DFT results

compound, case, functional, remark, result
Ge DB backed by three O atoms near the Ge(110)/GeO₂ interface, "2.0 Å into the amorphous GeO2 from interface 2, total charge 0, reaction: Ge• + H2 → Ge-H + H", LC-ωPBE, one path at one site in one model; not checked against measurements, energy of the initial state relative to the neutral dangling bond alone and H2 in the gas 0.02 eV; energy of the transition state relative to the neutral dangling bond alone and H2 in the gas 1.07 eV; energy of the final state relative to the neutral dangling bond alone and H2 in the gas 0.94 eV; reaction energy from separated reactants to separated products 0.92 eV
"unsaturated bond on a C atom bonded to three Si atoms, close to the interface of SiO₂ on the polar faces of 4H-SiC, model 3", "0.8 Å into the 4H-SiC from interface 2, the C face, (000-1), of 4H-SiC against SiO2, total charge 0, reaction: C• + H2 → C-H + H", HSE06, one path at one site in one model; this method missed its lab check, energy of the initial state relative to the neutral dangling bond alone and H2 in the gas 0.24 eV; energy of the transition state relative to the neutral dangling bond alone and H2 in the gas 0.44 eV; energy of the final state relative to the neutral dangling bond alone and H2 in the gas 0.17 eV; reaction energy from separated reactants to separated products 0.02 eV
gallium dangling bond back-bonded to three nitrogen atoms near the interface of Al₂SiO₅ with the (0001) surface of GaN, "0.9 Å into the GaN from interface 1, the Ga face, (0001), of GaN against Al2SiO5, total charge 0, reaction: among the atoms of Ga• + H2, a step that breaks H-H and forms Ga-H", LC-ωPBE, one path at one site in one model; not checked against measurements, energy of the initial state relative to the neutral dangling bond alone and H2 in the gas 1.10 eV